Simulation summary

Compound, Symmetry, Case, Functional, Remark, Result
SrPd2GaSn, P4/nmm, "(100) surface, 9.2 Å film", r2SCAN meta-GGA, -, average distance from each atom to its closest neighbor 2.690 Å; film thickness (nucleus to nucleus) 7.534 Å; separation of the closest pair of atoms 2.436 Å
CoRuMnV(110) surface, "F-43m, No. 216", 6.2 Å film, r2SCAN meta-GGA, doubtful, net magnetization 1.04 μB per atom
RbLiPbCl6, P312, "(11-20) surface, 6.6 Å film", HSEsol, -, calculated energy band gap 3.06 eV
Zn6Ni, "Cmcm, No. 63", -, r2SCAN-L, -, electronic density of states near the Fermi level (within about 0.4 eV) 0.270 states/eV per atom
ZrCoGa, P-62m, "(10-10) surface, 7.9 Å film", r2SCAN meta-GGA, -, surface energy γ 2.05 J m-2
SnHf3Se6Te2, -, "bromine-on-tellurium substitution (next to 3 Hf) in a sheet, 1 in 6", MACE-MPA-0 (machine-learned potential), -, substitution energy -1.32 eV
Ir2NiCu2Al3, Cmm2, "neutral Cu vacancy, 32-atom cell", r2SCAN meta-GGA, -, electronic density of states near the Fermi level (within about 0.4 eV) 0.483 states/eV per atom
ZnHgCd2Te4, "P-42m, No. 111", "neutral native tellurium interstitial, 32-atom cell", HSE06 hybrid DFT, doubtful, calculated maximum bandgap in the neighbourhood of the Fermi energy 0.968 eV; calculated E_gap (HOMO-LUMO) 0.968 eV
Na3LiWO5, P-1, "(100) surface, 10.4 Å film", r2SCAN meta-GGA, -, surface energy γ 0.98 J m-2
Sr3Au4Al2, C2/m, "Ag substituting for Au (3-fold site), 1 in 12", OFR2, -, electronic density of states near the Fermi level (within about 0.4 eV) 0.546 states/eV per atom
TiF2 (titanium difluoride), "Fm-3m, No. 225", -, DFT (PBEsol), -, calculated energy band gap 0.21 eV
NbTaMgBa3O9, "P3m1, No. 156", "neutral barium monovacancy (site 2 of 3), 30-atom cell", r2SCAN meta-GGA, -, net spin magnetization integrated over the cell 2 μB; highest spin magnetic moment among all atomic sites 0.331 μB
Mo3TaTi(010) surface, "Fmm2, No. 42", 9.1 Å film, r2SCAN meta-GGA, -, surface energy γ 2.62 J m-2
Sc3SeS2(100) surface, "Immm, No. 71", 3.7 Å film, DFT (PBEsol), -, surface energy γ 1.04 J m-2
YInGaN3, P21, "(100) surface, 10.6 Å film", SCAN+rVV10, -, conduction band minimum below the vacuum level 4.39 eV
NiLa2Sb(010) surface, "Pnma, No. 62", 9.0 Å film, HSE06 hybrid DFT, -, WF 3.05 eV
CoSBr, "C2/m, No. 12", "2D sheet, 1 layer", r2SCAN meta-GGA, -, E_vac − E_VBM 6.00 eV
Al2PtSr, "R-3m, No. 166", "neutral boron in an interstitial position, 32-atom cell, from the pure elements", HSE06 hybrid DFT, doubtful: it includes the strain energy of another functional's geometry, defect formation energy 0.55 eV
Pd3Se2, Cmcm, "S substituting for Se (8-fold site), 1 in 12", TM, doubtful: it includes the strain energy of another functional's geometry, substitution energy 0.22 eV
ZnCu2Sc2(100) surface, "P4/mbm, No. 127", 3.5 Å film, r2SCAN meta-GGA, -, WF 3.40 eV
NaO4I, "C2/c, No. 15", -, SCAN, -, calculated maximum bandgap in the neighbourhood of the Fermi energy 2.445 eV; calculated E_gap (HOMO-LUMO) 2.445 eV
GaCoZr2, "P2_1/m, No. 11", "molybdenum-on-zirconium substitution (16-fold site), 1 in 16", r2SCAN meta-GGA, "doubtful: the average over energy may be far from the value at the Fermi level itself, and can even change the other way", electronic density of states near the Fermi level (within about 0.4 eV) 0.758 states/eV per atom
HfZrNb2Sn2, Fmm2, -, HSE06 hybrid DFT, -, mean atomic volume 20.9 A^3/atom
NbCo5, F-43m, -, r2SCAN meta-GGA, -, lattice parameter a 6.601 Å
Zn7HgS8, "Cm, No. 8", "neutral mercury antisite on the zinc site (site 1 of 7), 32-atom cell", r2SCAN meta-GGA, -, calculated maximum bandgap in the neighbourhood of the Fermi energy 1.828 eV; calculated E_gap (HOMO-LUMO) 1.828 eV
Ru3Ga2Al, Cmmm, "(010) surface, 19.0 Å film", r2SCAN+SOC, -, surface energy γ 1.91 J m-2
TiNa2TeO6, "R-3, No. 148", -, BEEF-vdW, -, calculated maximum bandgap in the neighbourhood of the Fermi energy 1.733 eV; calculated E_gap (HOMO-LUMO) 1.733 eV
AgRhCa2N, "P4/mmm, No. 123", "cadmium-on-calcium substitution, 1 in 12", HSEsol, -, electronic density of states near the Fermi level (within about 0.4 eV) 0.299 states/eV per atom
NbMo5CN5, Pm, -, DFT (PBEsol), -, calculated energy band gap 0.00 eV
In3AlZn2Si2N8, "C2, No. 5", -, r2SCAN meta-GGA, -, electron effective mass 0.22 mₑ
IrYGe(110) surface, "Pnma, No. 62", 7.2 Å film, optB88-vdW, -, WF 3.58 eV
ZnCu2AuY4, "R-3m, No. 166", -, BLYP, -, electronic density of states near the Fermi level (within about 0.2 eV) 0.666 states/eV per atom